Computed values

CdSiAs2 in Pmn2_1 was studied in LDA, where its density of states within about 0.4 eV of the Fermi level equals 0.130 states/eV per atom.
Ti3NbAl8 in Cm (-1% uniaxial strain along [010]) was studied in PBEsol, where its density of states within about 0.4 eV of the Fermi level equals 0.450 states/eV per atom, its energy relative to the unstrained cell equals 0.886 meV/atom and its uniaxial stress, positive in tension equals -1.668 GPa.
TiNb2Mo9 in Immm was studied in HSE06, where its density of states within about 0.4 eV of the Fermi level equals 0.436 states/eV per atom.
Fe5PdNi6 in Cmmm was studied in r2SCAN, where its density of states within about 0.4 eV of the Fermi level equals 0.660 states/eV per atom, its spin polarisation near the Fermi level equals -57.15 % and its largest spin moment on one atom equals 3.018 μB.
Within r2SCAN-L, Zr6GeSb2 in P-6 is found to have a density of states within about 0.4 eV of the Fermi level of 0.622 states/eV per atom.
Within SOGGA, ordered PtSi0.5Sn0.5 in Fdd2 is found to have a density of states within about 0.4 eV of the Fermi level of 0.383 states/eV per atom.
W3ReS8 in P-6m2 (+1.5% (0001) biaxial strain, out-of-plane dimension fixed) was studied in r2SCAN, where its density of states within about 0.4 eV of the Fermi level equals 0.290 states/eV per atom.
NbMo3Se7Te in P3m1 (+2% (0001) biaxial strain, out-of-plane dimension fixed) was studied in r2SCAN-L (remark: doubtful: the average over energy may be far from the value at the Fermi level itself, and can even change the other way), where its density of states within about 0.4 eV of the Fermi level equals 0.255 states/eV per atom.
Within LDA, Pd8Mn in I4/mmm (ferromagnetic configuration) is found to have a density of states within about 0.4 eV of the Fermi level of 1.331 states/eV per atom, a spin polarisation near the Fermi level of 18.17 % and a largest spin moment on one atom of 3.545 μB.
Mo4PtNi in P2/m was studied in HSEsol, where its density of states within about 0.4 eV of the Fermi level equals 0.616 states/eV per atom.
ordered Ba1.5Ca0.5Ti2O5 in I4/mmm was studied in HSE06, where its density of states within about 0.4 eV of the Fermi level equals 0.191 states/eV per atom, its spin polarisation near the Fermi level equals 43.06 % and its largest spin moment on one atom equals 0.189 μB.
Within PBEsol, MnGa2Al6 in P-62m (P-62m chemical order, 67% hetero-pairs) (remark: not the ground state; doubtful) is found to have a density of states within about 0.4 eV of the Fermi level of 0.448 states/eV per atom and an energy relative to the P-62m order with 0% unlike pairs of 93.05 meV/atom.
Within LDA, HfZrVS6 in Cm (spins ferromagnetic) is found to have a density of states within about 0.4 eV of the Fermi level of 0.464 states/eV per atom, a spin polarisation near the Fermi level of 69.07 % and a largest spin moment on one atom of 0.972 μB.
Within PBEsol, Cs4CrGeBr12 in R-3m ([0001] axis strained uniaxially by +3%) is found to have a density of states within about 0.4 eV of the Fermi level of 0.777 states/eV per atom, a spin polarisation near the Fermi level of 29.48 %, a largest spin moment on one atom of 2.162 μB, an energy relative to the unstrained cell of 1.550 meV/atom and a uniaxial stress, positive in tension of 0.487 GPa.
Within r2SCAN, Cu12Zn3Sn in P4/mmm (at 8 GPa) is found to have a density of states within about 0.4 eV of the Fermi level of 0.260 states/eV per atom.
Sc4IrCu3 in I4/mmm (I4/mmm chemical order, 50% hetero-pairs) was studied in HISS, where its density of states within about 0.4 eV of the Fermi level equals 0.498 states/eV per atom.